Calculations on cubic Na3SbSe4 (I-43m) with HSE06 hybrid DFT yield a calculated least direct gap of 2.08 eV, a density of 3.95 g/cm³ and an energy above competing phases of -8 meV/atom.

With DFT (PBE), we obtain for ZnIn2S4 (Cmc21) a calculated least direct gap of 0.86 eV. As measured, ZnIn2S4 (hexagonal, P63mc) has an optical gap of 2.44 eV (powder, hydrothermal flower-like particles about 1 um across, approximate value, UV-vis diffuse reflectance).

Calculations on Rb2YbZnF6 (Fm-3m) with HSE06 hybrid DFT yield a calculated least direct gap of 1.61 eV.

With HSE06 hybrid DFT, we obtain for Al2B3O6N (R3m) a calculated least direct gap of 7.81 eV.

Calculations on K2NaGaP2 (Ibam) with HSE06 hybrid DFT yield a calculated least direct gap of 2.26 eV.

Calculations on BiBr (C2/m) with DFT (PBE) yield a calculated least direct gap of 0.86 eV.

With HSE06 hybrid DFT, we obtain for RhTeI (P3m1) a calculated least direct gap of 1.48 eV and a calculated band gap with spin-orbit coupling of 0.94 eV.

Calculations on Tl5InS3 (P3) with HSE06 hybrid DFT yield a calculated least direct gap of 0.55 eV.

With HSE06 hybrid DFT, we obtain for ScNbF6 (Fm-3m) a calculated least direct gap of 1.92 eV.

Calculations on TaMoO4 (P-1) with r2SCANh yield a calculated least direct gap of 2.40 eV and a density of 8.20 g/cm³.

Calculations on TlSn2I5 (I4/mcm) with HSE06+D3 yield a calculated least direct gap of 1.93 eV, a density of 6.45 g/cm³ and an energy above competing phases of -11 meV/atom. Experiment gives it a density of 6.1 g/cm³.

With r2SCANh, we obtain for Ba2GaNbO6 (P-3m1) a calculated least direct gap of 4.42 eV, a density of 6.58 g/cm³ and an energy above competing phases of 15 meV/atom.

Calculations on Cs2NiI6 (Fm-3m) with HSE06 hybrid DFT yield a calculated least direct gap of 0.30 eV.

Calculations on Rb3DyF6 (Fm-3m) with HSE06 hybrid DFT (remark: 4f levels left out) yield a calculated least direct gap of 7.80 eV.

Calculations on LuTaO4 (P4/nbm) with r2SCANh yield a calculated least direct gap of 3.04 eV, a density of 10.77 g/cm³ and an energy above competing phases of 233 meV/atom. Measurements on LuTaO4 (phase not stated) find a density of 9.75 g/cm³.

With r2SCAN+D4, we obtain for Ge2H7Cl3 (P1) a calculated least direct gap of 5.74 eV.